Calculations on a B20 MnSi(001) slab (6.7 Å film) with MACE-MPA-0 (machine-learned potential) yield a specific surface energy of 2.0 J/m^2.
Calculations on Sn substituting for Ga in In3GaAs4 (P-43m) (1 in 4) with DFT-PBEsol (remark: doubtful: it includes the strain energy of another functional's geometry) yield a substitution energy E_sub of 0.9 eV.